- ordered ZnSe0.8Te0.2 in R3m: GGA-PBEsol (remark: doubtful: it includes the strain energy of another functional's geometry) E_form -0.47 eV/atom
- ScAl3Ga4S12 in R3: DFT-LDA (remark: doubtful: it includes the strain energy of another functional's geometry) E_form -1.01 eV/atom
- zinc blende ZnTe: r²SCAN+D4 E_form -0.55 eV/atom; vs measured: formation enthalpy -30 kcal/mol, or -0.65 eV/atom (298 K)
- TiMoC2 in R-3m: r2SCAN meta-GGA E_form -0.58 eV/atom
- NbWSe4 in Pmmn: PBE+D3(BJ) E_form -0.70 eV/atom
- TiAl in P-6m2: GGA-PBE (remark: doubtful: it includes the strain energy of another functional's geometry) E_form -0.25 eV/atom; vs measured: TiAl (L10 (γ), P4/mmm): formation enthalpy -0.39 eV/atom (298 K)
- CoCu in P-3m1: MACE-MPA-0 (machine-learned potential) E_form 0.04 eV/atom
- CoCuAl in F-43m: SevenNet-l3i5 (machine-learned potential) E_form 0.09 eV/atom
- ordered BiSbSe0.5Te2.5 in P2/m, two-dimensional structure, layer count 1: PET-OMat-S+D3(BJ) (machine-learned potential) E_form -0.13 eV/atom
- ZrSiO4 in F-43m: MACE-MPA-0+D3(BJ) (machine-learned potential) E_form -3.01 eV/atom; vs measured: ZrSiO4 (zircon, I41/amd): formation enthalpy -3.5125 eV/atom (298 K)
- OsSbS in P21/c: r2SCAN meta-GGA (remark: doubtful: it includes the strain energy of another functional's geometry) E_form -0.35 eV/atom
- Y2TaSbO8 in P2: MACE-MPA-0+D3(BJ) (machine-learned potential) E_form -3.06 eV/atom
- ordered Li2GeSe2.5S0.5 in P1: GGA-PBE E_form -0.80 eV/atom
- Be3ZnO4 in Amm2: DFT-LDA (remark: doubtful: it includes the strain energy of another functional's geometry) E_form -2.58 eV/atom
- HfMoO5 in Pmc21: GGA-PBEsol E_form -2.41 eV/atom
- W2MoS4Se2 in Cm: PET-OMat-S+D3(BJ) (machine-learned potential) E_form -0.84 eV/atom